NaBS₂O₈ (P2/c, no. 13)
functional: r2SCAN
electron effective mass for density of states calculations: 0.59 m_0
300 K effective density of conduction-band states N_C: 1.2e+19 cm^-3
energy of the next conduction band above the lowest one: 1.27 eV
m_h: 5.5 m_0
m_dh*: 4.7 m_0
effective density of states in the valence band at 300 K: 2.5e+20 cm^-3

LuRh4B4 (P42/nmc)
functional: r2SCAN
E_form: -0.6 eV atom⁻¹

BaPtPb3 (I4mm)
functional: r2SCAN
Pb 6p orbital occupancy per atom: 2.7
lead 6p band centre (filled states only, Fermi level at zero): -2.65 eV

YNbRu₂ (Fm-3m, no. 225)
functional: r2SCAN
imaginary part of the interband dielectric function at 0.5 eV: 105
imaginary part of the interband dielectric function at 0.75 eV: 59
imaginary part of the interband dielectric function at 1 eV: 38
imaginary part of the interband dielectric function at 1.25 eV: 38
imaginary part of the interband dielectric function at 1.5 eV: 43
imaginary part of the interband dielectric function at 2 eV: 23

Sr₂NiAgP₂ (P-6m2, no. 187)
functional: r2SCAN
unscreened Drude ħω_p: 3.39 eV
smallest principal Drude plasma energy ħω_p: 0.36 eV
energy of the lowest plasmon mode: 13.36 eV
interband transition threshold: 0.33 eV
solar absorptivity of the opaque material: 60 %
visible transmittance T_vis at a film thickness of 10 nm: 47 %

La₃Ag₃Sb₄ (I-43d, no. 220)
functional: r2SCAN+rVV10
single-crystal elastic constant C11: 120 GPa
single-crystal elastic constant C12: 47.6 GPa
single-crystal elastic constant C44: 41.6 GPa

LaY2Co6 (P6/mmm)
functional: r2SCAN
single-crystal elastic constant C11: 181 GPa
single-crystal elastic constant C12: 103 GPa
single-crystal elastic constant C13: 47.1 GPa
single-crystal elastic constant C33: 148 GPa
single-crystal elastic constant C44: 41.0 GPa

CoPt₂Cu (R-3m, no. 166)
functional: r2SCAN
saturation magnetisation μ_0M_s: 0.52 T
electron spin polarisation at ε_F: -52 %

Rb₅AuP₂ (P6₃/mmc, no. 194)
functional: HSE06
calculated min. direct gap: 1.08 eV
calculated electronic band gap E_g with SOC included: 0.87 eV
calculated smallest same-k valence-to-conduction gap with SOC: 1.01 eV

MgMnAu2 (P4/mmm)
functional: r2SCAN
saturation magnetisation μ_0M_s: 0.75 T
electron spin polarisation at ε_F: -22 %

LiPtAl₂ (Fm-3m, no. 225)
functional: r2SCAN
mean imaginary part of the interband dielectric function from 800 to 2500 nm: 12

NaNiIrO₄ (Imma, no. 74)
functional: HSE06
calculated min. direct gap: 0.99 eV

Na₂PbPa₂O₇ (Imm2, no. 44)
functional: r2SCAN
bandgap (r2SCAN, SOC not included): 3.54 eV

benitoite-type BaSnSi₃O₉
functional: GW (G₀W₀@r2SCAN)
calculated E_g: 7.1 eV

SrSnSb (Cmcm, no. 63)
functional: r2SCAN+rVV10
DOS(E_F) (with SOC): 0.60 per eV per atom

Ca₂NiGe₃ (Fmmm, no. 69)
functional: r2SCAN
single-crystal elastic constant C44: 31.0 GPa
single-crystal elastic constant C55: 56.4 GPa
single-crystal elastic constant C66: 31.2 GPa

Cs3CaF7 (Cm)
functional: r2SCAN
electron effective mass: 23.00 m_0

La2YScSe6 (P21/c)
functional: r2SCAN+rVV10 shifted to the HSE06 gap
refractive index in the long-wavelength limit: 2.68
ε_inf: 7.20
refractive index at a wavelength of 589 nm: 2.94
optical birefringence (λ → ∞): 0.069
birefringence at a wavelength of 589 nm: 0.106
photon energy at which the direct absorption coefficient reaches 1 μm⁻¹: 2.69 eV

Cs₂BaZnF₆ (Fm-3m, no. 225)
functional: r2SCAN shifted to the HSE06 gap
refractive index in the long-wavelength limit: 1.53
ε_inf: 2.33
refractive index at a wavelength of 589 nm: 1.53
Abbe no.: 88
photon energy at which the direct absorption coefficient reaches 1 μm⁻¹: 8.88 eV
calculated energy difference ΔE (absorption onset minus band gap): 1.41 eV

Pd4AgAu2 (P1)
functional: r2SCAN
mean Bader effective charge Q_B of Pd: 0.01 e
mean Bader effective charge Q_B of Ag: 0.19 e
mean Bader effective charge Q_B of Au: -0.12 e

Ti₅WAl₄ (P4/mmm, no. 123)
functional: r2SCAN
titanium 3d density of states at the Fermi energy per eV per titanium atom: 0.78
tungsten 5d density of states at the Fermi energy per eV per tungsten atom: 0.42
aluminum 3p density of states at the Fermi energy per eV per aluminum atom: 0.15

Li4Ce3Se8 (R-3m)
functional: r2SCAN+rVV10
first-neighbor distance r(Li–Se): 2.47 Å
NN Li–Li separation: 2.69 Å
first-neighbor distance r(Ce–Se): 2.84 Å

La₂MgAu₄Al₃ (P-4m2, no. 115)
functional: r2SCAN
spectral width of the hyperbolic regime: 0.00 eV
mean imaginary part of the interband dielectric function from 800 to 2500 nm: 36

NdClF2 (Cmcm)
functional: r2SCAN shifted to the HSE06 gap
n (E ∥ a, λ = 589 nm): 1.75
RI at 589 nm (along b): 1.80
real part of the refractive index for E ∥ c at 589 nm: 1.69